First-principles data

Crystal & Symmetry & Case & Functional & Result \\
\hline
RbK2ReO4 & I-4 & +1.6% biaxial strain in the (001) plane & DFT (PBEsol) & calculated band gap 2.04 eV \\
Ga$_{3}$In$_{2}$P$_{4}$Sb & Imm2, orthorhombic & - & DFT (PBEsol) & elastic Debye temperature 318.8 K \\